First-principles data

Task: estimate the the study of adsorption in HSE06+D4 (starting from r²SCAN's structures) result for a (211)-oriented Pd<sub>3</sub>Ge surface [I4/mcm, No. 140].
Answer: S* adsorption energy ΔE<sub>ads</sub> (hybrid DFT, HSE06+D4) -1.656 eV

Q: What does the study of adsorption in HSE06+D4 (starting from r²SCAN's structures) give for a (110)-oriented CaIrGa<sub>3</sub> surface [Pm-3m, No. 221]?
A: The S* adsorption energy ΔE<sub>ads</sub> (hybrid DFT, HSE06+D4) is -2.311 eV.

Task: estimate the the study of adsorption in HSE06+D4 (starting from r²SCAN's structures) result for a (110)-oriented chalcopyrite copper aluminum selenide surface.
Answer: S* adsorption energy ΔE<sub>ads</sub> (hybrid DFT, HSE06+D4) 0.36 eV

Task: estimate the the study of adsorption in HSE06+D4 (starting from r²SCAN's structures) result for a (0001)-oriented Cu<sub>5</sub>Al surface [P-62m, No. 189].
Answer: S* adsorption energy ΔE<sub>ads</sub> (hybrid DFT, HSE06+D4) -1.55 eV

Q: What does the study of adsorption in HSE06+D4 (starting from r²SCAN's structures) give for the (11-20) surface of SrGe2 [P-3m1]?
A: The S* adsorption energy ΔE<sub>ads</sub> (hybrid DFT, HSE06+D4) is -1.51 eV.

Q: What does the study of adsorption in HSE06+D4 (starting from r²SCAN's structures) give for the (100) surface of Ti3AlC4 [Pm-3m]?
A: The S* adsorption energy ΔE<sub>ads</sub> (hybrid DFT, HSE06+D4) is -2.07 eV.

Q: What does the study of adsorption in HSE06+D4 (starting from r²SCAN's structures) give for a (110)-oriented chalcopyrite BeGeAs<sub>2</sub> surface?
A: The S* adsorption energy ΔE<sub>ads</sub> (hybrid DFT, HSE06+D4) is -0.41 eV.

Q: What does the study of adsorption in HSE06+D4 (starting from r²SCAN's structures) give for the (110) surface of AgCu₄Tb [F-43m]?
A: The S* adsorption energy ΔE<sub>ads</sub> (hybrid DFT, HSE06+D4) is -2.78 eV.

Task: estimate the the study of adsorption in HSE06+D4 (starting from r²SCAN's structures) result for a (010)-oriented SrCu<sub>4</sub>Ag surface [Cmmm, No. 65].
Answer: S* adsorption energy ΔE<sub>ads</sub> (hybrid DFT, HSE06+D4) -2.31 eV

Q: What does the study of adsorption in HSE06+D4 (starting from r²SCAN+rVV10's structures) give for a (001)-oriented Cu<sub>2</sub>CdSnTe<sub>2</sub>S<sub>2</sub> surface [Fmm2, No. 42]?
A: The S* adsorption energy ΔE<sub>ads</sub> (hybrid DFT, HSE06+D4) is 0.89 eV.

Task: estimate the the study of adsorption in HSE06+D4 (starting from r²SCAN+rVV10's structures) result for the (001) surface of Sr3AlSb3 [Cmce].
Answer: S* adsorption energy ΔE<sub>ads</sub> (hybrid DFT, HSE06+D4) -1.28 eV

Q: What does the study of adsorption in HSE06+D4 (starting from r²SCAN's structures) give for a (111)-oriented surface of copper(I) arsenide (Cu<sub>3</sub>As) [Pm-3m, No. 221] (slab: large)?
A: The S* adsorption energy ΔE<sub>ads</sub> (hybrid DFT, HSE06+D4) is -0.982 eV.